{"formula": "Ta4Co5", "sg": "I4/mmm", "xc": "EAM (force field)", "volume [Å³/atom]": 13}
{"formula": "C₁₄H₄S₁₂", "sg": "P-1", "case": "+3% uniaxial strain along [010]", "xc": "HSE06+D3", "remark": "doubtful: the cells may differ in a second way, such as a distortion that only some of them made, so their differences needn't come from the stated change", "computed smallest direct gap [eV]": 2.141, "energy relative to the unstrained cell [meV/atom]": 0.488, "uniaxial stress, positive in tension [GPa]": 0.265}
{"formula": "In5AlAs4Sb2", "sg": "P3m1", "xc": "GGA-PBEsol", "volume [Å³/atom]": 29}
{"formula": "BaNiPdP4", "sg": "I-4m2", "case": "-1.5% uniaxial strain along [100]", "xc": "GGA-PBEsol", "density of states within about 0.2 eV of the Fermi level [states/eV per atom]": 0.345, "energy relative to the unstrained cell [meV/atom]": 0.463, "uniaxial stress, positive in tension [GPa]": -0.456}
{"formula": "ordered GaTe₀.₂₅Se₀.₇₅", "sg": "Cm", "xc": "r2SCAN+D3(BJ)", "hole mass (harmonic mean over directions) [m_e]": 0.313}
{"formula": "BiAlCa₂O₆", "sg": "I4/m", "xc": "r²SCAN", "remark": "doubtful", "hole mass (harmonic mean over directions) [m_e]": 1.758}
{"formula": "In₂RuYb", "sg": "Cmcm", "case": "on the lattice of YbNiIn2", "xc": "HSE", "density of states within about 0.2 eV of the Fermi level [states/eV per atom]": 0.567}
{"formula": "SbTeSe₃", "sg": "P2₁/m", "case": "at 4.5 GPa", "xc": "PET-OMat-S (machine-learned potential)", "volume [Å³/atom]": 26}
{"formula": "UBC (uranium borocarbide)", "sg": "Cmcm", "case": "+1.6% biaxial strain in the (001) plane", "xc": "GGA-PBEsol", "remark": "without LO-TO splitting", "highest zone-center phonon frequency [cm-1]": 931}
{"formula": "Zr₄C₃P", "sg": "R-3m", "xc": "PET-OMat-S (machine-learned potential)", "elastic constant C44 [GPa]": 147.1, "Poisson's ratio (Hill average)": 0.217, "longitudinal speed of sound in a polycrystal [km/s]": 7.605, "transverse speed of sound in a polycrystal [km/s]": 4.569, "elastic Debye temperature [K]": 619.0}
{"formula": "Zn₃Pb₄Se₇", "sg": "R3m", "xc": "PET-OMAD-S (machine-learned potential)", "volume [Å³/atom]": 24}
{"formula": "Ni5SnP", "sg": "P4/mmm", "xc": "HSE12s+SOC", "computed band gap [eV]": 0.0}